{"compound": "a-GaZnO (Ga:Zn = 1:1)", "system": "Zn atom (neighbours O at 1.88, 1.98 and 2.27 Å; nearest metal Zn at 2.66 Å; 2.97 Å from the defect) with the most spin in its sphere at an O vacancy holding one H (charge 0; as H on metal; the missing O was bonded to 1 Ga and 3 Zn; nearest metals Zn at 1.9 Å, Zn at 2.1 Å, Ga at 2.1 Å, Zn at 3.0 Å and Ga at 3.3 Å)", "method": "DFT-r2SCAN", "remark": "not checked against measurements; a learned potential made the glass; the structure isn't a minimum in HSE06; it may ionize in a larger cell; the isotropic part lacks core polarization; this form is never the stable one in HSE06", "isotropic ⁶⁷Zn hyperfine coupling [MHz]": 568, "principal ⁶⁷Zn hyperfine value (smallest in size) [MHz]": 561, "principal ⁶⁷Zn hyperfine value (middle in size) [MHz]": 561, "principal ⁶⁷Zn hyperfine value (largest in size) [MHz]": 584}